Simulation summary

Compound	Case	Theory	Remark	E<sub>b</sub> of the pristine domain wall (same wall area) [eV]
La_Hf at the 180° domain wall on (010) in polar orthorhombic HfO<sub>2</sub> (space group Pca2_1)	opposite tetragonal-mode signs in the two domains, no polar-layer offset (locally Pbca), q = -1, defect at nonpolar parent coordinates (0, 0, 0), 106 Å² of DW per defect, DW motion with O crossing the cation plane	r2SCAN+rVV10	not checked against measurements	1.570
Y_Hf at the 180° domain wall on (010) in polar orthorhombic HfO<sub>2</sub> (space group Pca2_1)	with the tetragonal pattern reversed and the polar layers in register, which is locally Pbca, charge -1, defect at (0, 0, 0) of the non-polar parent's cell, one defect per 53 Å² of wall, wall moving with oxygen staying in its cation tetrahedron	r2SCAN+rVV10	not checked against measurements	2.124
interstitial O at the 180° domain wall on (010) in polar orthorhombic (Pca21) Hf0.5Zr0.5O2	tetragonal pattern preserved, polar layers aligned, layered cation ordering alternating along c, charge state -2, defect at (0, 0, 0.5) in the nonpolar parent cell, one defect per 53 Å² of wall area, wall motion with O remaining inside its cation tetrahedron	HSE06 on r2SCAN+rVV10 geometries	not checked against measurements	0.145
wurtzite AlN with Sc on an Al site paired with a vacant N site at the 180° domain wall on (21-30)	stepped IDB* (a kink each 2½ cells), propagating through movement of those kinks, net defect charge +1, defect coordinates (0.333, 0.667, 0) and (0.333, 0.667, 0.5) referred to the cell of the nonpolar parent phase, one defect in each 82 Å² of wall	r2SCAN on r2SCAN+rVV10 geometries	not checked against measurements	1.027
paired Y_Al and O_N substituents at the 180° DW on (10-10) in wz-AlN	IDB* zigzag wall, q = +1, defect sites (0.333, 0.667, 0) and (0.333, 0.667, -0.5) in the paraelectric reference cell, 93 Å² of wall per defect, wall kept planar as it moves	LDA on r2SCAN+rVV10 geometries	not checked against measurements	2.976
carbon substituting for nitrogen at the 180-degree domain wall on (21-30) in wurtzite AlN	IDB* wall with one kink per 2.5 unit cells, moving by kink propagation, q = -1, wall area per defect 82 Å²	r2SCAN on r2SCAN+rVV10 geometries	not checked against measurements	1.027
La_Hf–V_O pair at the 180° domain wall lying in the (010) plane of the polar o-phase (Pca2₁) of Hf<sub>0.5</sub>Zr<sub>0.5</sub>O<sub>2</sub>	charge state +1, 3-fold O site, defect positions (0, 0, 0) and (-0.25, -0.25, -0.25) in the cell of the nonpolar parent phase, alternating cation layers along c, tetragonal pattern and polar-layer registry preserved, 1 defect/53 Å² of wall, O atoms stay in their cation tetrahedra as the wall advances	r2SCAN+rVV10	not checked against measurements	0.141
Ta dopant on the Ti sublattice at the (100)-plane 180° domain wall in tetragonal PbTiO<sub>3</sub>	a and b locked to those of SrTiO<sub>3</sub>, defect with q = +1 at (0.5, 0.5, 0.5) (non-polar parent cell, fractional), A<sub>wall</sub> = 65 Å² per defect, flat-wall switching path	r2SCAN on r2SCAN+rVV10 geometries	not checked against measurements	0.331